Q: What does r2SCAN meta-GGA give for monoclinic ReMoB2 in P2/c ((2,2) superlattice)?
A: The average distance between Mo and its 7 nearest neighbours is 2.335 angstrom and the average distance between Re and its 7 nearest neighbours is 2.316 angstrom.